Calculated properties

CCSD(T)//ωB97X-D3(BJ) run on gas-phase EI fragmentation pathway HONO + e⁻ → NO2 + H⁺ + 2e⁻, parent molecule: nitrous acid finished: thermodynamic threshold (T = 0 K) = 16.94 eV
r2SCAN run on amorphous Ga-Zn oxide (Ga:Zn = 1:2), O atom (bonded to 1 Ga and 3 Zn; 3.38 Å from the defect) at interstitial H (charge -1; as a hydroxyl; nearest metals Ga at 2.3 Å, Zn at 2.3 Å, Zn at 2.4 Å, Zn at 2.6 Å and Zn at 2.7 Å) (remark: such values missed their lab check; a learned potential made the glass; metals trap two of the electrons, and in HSE06 such forms are almost never as stable as charge +1; includes a lasting rearrangement of the glass) finished: ¹⁷O C_Q = 2.09 MHz, quadrupolar asymmetry = 0.71
optB88-vdW//rev-vdW-DF2 run on reaction Ru(chd)(CO)3* → Ru(cyclo[CH2CHCHCHCHCH])(CO)3* + H* on Ru(0001), chd: 1,3-cyclohexadiene (remark: the same calculation in rev-vdW-DF2 missed its lab check) finished: activation barrier relative to the adsorbed reactant = 0.59 eV, E_a,app (from the gas-phase reactant) = -2.85 eV
r2SCAN+rVV10 run on hydroxylated m-HfO2(-111) with terminal and bridging OH coverages of 2.3 and 2.3 nm⁻², C atom (in C12H15HfO; bonded to H, 2 C and Hf; one of 8 alike) of the adsorbed product of the step O-Hf(MeCp)2(OMe)* + H2O → O-Hf(MeCp)2(OH)* + MeOH (earlier: Hf(MeCp)2Me(OMe) binds at O-H and loses Me as CH4), coverage 0.76 per nm² (remark: the product may have lower forms) finished: C-H bond distance = 1.08 Å, min. C-C bond distance = 1.41 Å, largest bonded C–C distance = 1.42 Å, C-Hf bond distance = 2.55 Å, height above the topmost non-hydrogen atom of the adsorbate-free surface = 3.5 Å
r2SCAN-D4//ωB97X-D3(BJ) run on HfCl⁻ + NH3⁺ ion-pair channel of gas-phase HfCl(NH3) under electron impact (remark: not checked against measurements) finished: thermodynamic threshold (T = 0 K) = 10.52 eV
r2SCAN run on O vacancy near the amorphous SiO2/amorphous InGaZnO4 interface, 6.4 Å into the amorphous InGaZnO4 from interface 1 (remark: one site in one model; a metastable level in HSE06; the glass itself may hold the carrier; the same calculation in HSE06 missed its lab check) finished: thermodynamic transition level ε(+1/0) relative to the valence band maximum of amorphous InGaZnO4 = 1.31 eV
DD-r2SCAN run on InGaZnO4 in P2/m, pair made of a zinc vacancy defect and hydrogen at an interstitial site, with its cations ordered, net spin 1 μB at charge 0 and 0 μB at charge -1 (remark: one charge is never the lowest (negative U)) finished: (0/1-) CTL above the VBM = 1.45 eV, (0/1-) CTL below the CBM = 2.63 eV
harmonic transition-state theory on optB88-vdW//rev-vdW-DF2 run on Ta(NH3)Cl*-to-Ta(HCl)(NH2)* step on an ε-TaN(10-11) slab terminated by N atoms (remark: the same calculation in rev-vdW-DF2 missed its lab check on barriers; only an estimate, as no saddle converged) finished: log10 of the forward rate coefficient in s⁻¹ at 200 °C = -3.3, log10 of the forward rate coefficient in s⁻¹ at 300 °C = -0.5, log10 of the forward rate coefficient in s⁻¹ at 400 °C = 1.4, decadic logarithm of the backward rate coefficient in s⁻¹ at 300 °C = 12.3
CCSD(T)//ωB97X-D3(BJ) run on the gas-phase dissociative ionization e⁻ + Mn(allyl) → Mn + allyl⁺ + 2 e⁻ (remark: not checked against measurements) finished: thermodynamic threshold (T = 0 K) = 9.20 eV
transition-state theory on optB88-vdW//r2SCAN+rVV10 run on amorphous SiO2 with 4.1 OH/nm², reaction O-H* + GeH4 → O-GeH3* + H2, 1.45 nm² cell, gas at 10 Pa (remark: r2SCAN+rVV10 missed its lab check on sticking probabilities; one patch of a glass that a learned potential made; the adsorbed and transition states count from slightly different forms of the surface; the slab has a lower form) finished: base-10 logarithm of the per-site net rate in s⁻¹ at 150 °C, assuming no competing reactions = -13.3, base-10 logarithm of the per-site net rate in s⁻¹ at 250 °C, assuming no competing reactions = -10.6, base-10 logarithm of the per-site net rate in s⁻¹ at 350 °C, assuming no competing reactions = -8.7, base-10 logarithm of the per-site net rate in s⁻¹ at 450 °C, assuming no competing reactions = -7.3
r2SCAN run on wurtzite AlN with Lu on 8.33% of the cation sites, stress-free, one quasi-random Al44Lu4N48 cell (remark: not checked against measurements) finished: a-axis lattice constant = 3.160 Å, c lattice parameter = 5.017 Å
CCSD(T)//ωB97X-D3(BJ) run on gaseous SO2H2, name: dihydridodioxosulfur (remark: not checked against measurements; the ion is at best metastable) finished: IE_ad = 11.82 eV, vertical electron detachment energy of the anion = 1.51 eV
r2SCAN+rVV10 with HSE06 band edges run on 2H-WS2, substitutional silver impurity at the tungsten site (remark: a lower state may be missing) finished: lower end of the stable charge-state range = -2 e
rev-vdW-DF2 on r2SCAN+rVV10 geometries run on Si52N56H16 model of Si-rich a-SiN:H with 13% hydrogen content, reaction Si-N + H2 → Si-H + H-N of one molecule with one Si-N bond, at one 1.79 Å bond picked for a low transition state, with the attacked Si bonded to 2 N and 2 Si, and the leaving N to 3 Si at angles of 112° and 115° to the bond (remark: not checked against measurements; the glass is a bond-switching model) finished: relative energy ΔE of the reactant complex (free gas + empty glass = 0) = 0.27 eV
r2SCAN run on amorphous phase of In-Ga-Zn-O with 3:1:1 cation stoichiometry, O atom (bonded to 4 In; 2.78 Å from the defect) at an O vacancy holding two H (charge 0; as two H on metals; the missing O was bonded to 1 In and 3 Zn; nearest metals Zn at 1.9 Å, Zn at 2.1 Å, In at 2.1 Å, Zn at 2.8 Å and Zn at 3.3 Å) (remark: not checked against measurements; a learned potential made the glass; with the core hole its sign may differ) finished: O 1s binding energy shift in the initial-state approximation, relative to the O mean in the pristine film = 0.00 eV, initial-state ΔBE(O 1s) vs. the same atom without the defect = -0.17 eV
r2SCAN run on L10 PtZn (remark: not checked against measurements) finished: electron-phonon mass enhancement parameter λ = 0.158, a-axis transport EPC constant = 0.151, transport electron-phonon coupling constant λ_tr along c = 0.180, Allen-Dynes logarithmic average phonon frequency = 12.0 meV
HSE06 ΔSCF on r2SCAN+rVV10 geometries run on bare GaN(10-10) surface, surface Ga atom (bonded to 3 N, and to O of the adsorbate; 0.1 Å below the adsorbate-free surface's top heavy atom) beside reacted acetic acid (split into C2H3O2 (on Ga) and H (on N)), coverage 1.01 per nm² (remark: its lab check passed, but had no case like this; its calibration, in a metal, may not carry over; other products may be lower) finished: E_B(Ga 2p3/2) (adsorbate-free surface E_vac = 0, calibrated to one experimental line) = 1122.41 eV
r2SCAN run on V_O near the interface of m-HfO2 (001) over amorphous SiO2, 2.5 Å into the monoclinic HfO2 from interface 1, total charge 0, reaction: among the atoms of the O vacancy + H2, a step that breaks Hf-H and forms Hf-H and Hf-H (remark: one path at one site in one model; a more direct path may be much lower; the start was held apart, and is no minimum; a doubtful saddle; no saddle lies above both ends; the path dips below its end; the products have a lower arrangement; only H's modes are counted; not checked against measurements) finished: ZPE correction to the forward barrier (H) = 0.000 eV, ZPE correction to the forward barrier (D) = 0.000 eV, ΔZPE‡_rev (H) = -0.029 eV, ΔE_ZPE,rev (D) = -0.021 eV, reaction ZPE change, products minus reactants, with ¹H = 0.029 eV, ZPE correction to the reaction energy (D) = 0.021 eV
ωB97M-V//PBE0-D3(BJ) run on gaseous W(PF3)3 finished: ground-state spin multiplicity = 1
PBEsol on r2SCAN geometries run on Cu in Fm-3m, silver on a copper site at a coherent twin boundary (CTB) on (111) (remark: not checked against measurements) finished: segregation energy at the site closest to the fault plane (negative = bound) = -0.011 eV
HISS run on a Si dangling bond (backed by three C) near the interface of Al2O3 on 4H-SiC(0001), 0.8 Å into the 4H-SiC from interface 1, the Si face, (0001), of 4H-SiC against Al2O3, total charge +1, reaction: Si-H + H in a bond of the channel → bare Si + H2 (remark: one path at one site in one model; an end point may not be fully relaxed; the path dips below its end; the same calculation in HSE06 missed its lab check) finished: ΔE = E_final − E_initial = -0.40 eV
PBEsol run on 3-atom magnesium nucleus on clean TiN(111) (Ti-terminated), unreacted with the surface (remark: the same calculation in r2SCAN+rVV10 missed its lab check; the slab's magnetism may be an artefact; the heaped form may be barely stable, or a saddle) finished: energy of the heaped or upright form less the flat-lying form = 1.61 eV
r2SCAN run on interstitial O in amorphous In-Ga-Zn oxide (In:Ga:Zn = 2:1:1), at a site where it rests at charge 0 as a peroxide ion, with O bonded to In at 2.25 Å, In at 2.34 Å, and O bonded to In at 2.23 Å, In at 2.29 Å, In at 2.30 Å, Fermi level at the conduction band minimum, against ½O2 (remark: a learned potential made the glass; not checked against measurements, and a related check on crystals missed; one site in one model) finished: formation energy in charge state 0 = 0.56 eV, formation energy in charge state -2 = -0.55 eV
ωB97X-D3(BJ) run on gaseous SnBrI3, name: bromotriiodotin finished: distance between the tin and bromine atoms = 2.438 Å, centre-to-ligand Sn–I distance = 2.611 Å, minimum bond angle θ(Br–Sn–I) = 108 degrees, largest bromine–tin–iodine bond angle = 109 degrees, smallest I–Sn–I valence angle = 110 degrees, θ_max(I–Sn–I) = 111 degrees
one-shot HSE06 on r2SCAN+rVV10 orbitals and geometries run on free-standing TiO2(110) (α-PbO2-type parent phase, Pbcn, No. 60, thickness of 3 cation layers), indexed on a 4.5 × 5.5 × 4.9 Å cell, bare (remark: not checked against measurements) finished: γ_surf (mean of both faces) = 0.96 J/m^2
PBEsol run on Co in P63/mmc, open step along [1-100] on the (0001) surface, unreconstructed, one layer high, from the vicinal (11-26) surface with terraces 3.7 Å wide, mean of two alternating steps, mean over the Co atoms with 11 neighbours within 2.92 Å finished: outward displacement from the bulk position normal to the vicinal surface = 0.06 Å, mean signed deviation of bond lengths from their bulk values = -0.2 %, centre of the occupied d band (ε_d − E_F) = -2.22 eV, local magnetic moment = 1.62 μ_B
HSE06 on r2SCAN geometries run on amorphous In-Ga oxide (In:Ga = 1:1), O atom (bonded to 2 In and 1 Ga; 3.56 Å from the defect) at an O vacancy (charge +2; the missing O was bonded to 2 In and 1 Ga; nearest metals In at 2.2 Å, In at 2.4 Å, Ga at 2.8 Å, Ga at 3.1 Å and Ga at 3.4 Å) (remark: such values missed their lab check; a learned potential made the glass; includes a lasting rearrangement of the glass) finished: ¹⁷O C_Q = 5.27 MHz
B2GP-PLYP-D3(BJ)//ωB97X-D3(BJ) run on gaseous Si(CH2Ph)Cl3, name: (benzyl)trichlorosilane (remark: not checked against measurements) finished: IP_vert = 8.96 eV, IE_ad = 8.68 eV, vertical electron detachment energy of the anion = 2.61 eV
r2SCAN run on tetragonal P42/nmc phase of ZrO2 with La (6.25% of cation sites) and Ti (3.12% of cation sites), charge-balanced by vacancies on 1.56% of the O sublattice, stress-free, one quasi-random Zr29La2TiO63 cell (remark: the same calculation in r2SCAN+rVV10 missed its lab check) finished: energy above the polar orthorhombic phase (Pca2_1) = -8.9 meV per formula unit
HSE06 ΔSCF on r2SCAN+rVV10 geometries run on bare Si(100), with buckled dimers (p(2×2)), C atom (bonded to 3 H and C; C-C 1.53 Å; one of 2 alike) of intact adsorbed AlEt3, coverage 0.85 per nm² (remark: its lab check passed, but had no case like this; at best metastable, as a reacted form is lower) finished: E_B(C 1s) (adsorbate-free surface E_vac = 0, calibrated to one experimental line) = 288.92 eV
LDA + Kubo-Greenwood on PBEsol geometries run on amorphous Ru20Al80, melt-quenched, atoms at rest (remark: the same calculation in r2SCAN missed its lab check on glasses; a learned potential made the glass) finished: ρ_res = 211 μΩ·cm
r2SCAN run on C in Fd-3m, substitutional sulfur dopant, in its lowest form at each charge finished: (1+/0) CTL above the VBM = 3.25 eV, pressure coefficient of ε(+1/0) − E_V = 2 meV/GPa, pressure coefficient of the (+1/0) transition level relative to the conduction band, as depth below the CBM = 3 meV/GPa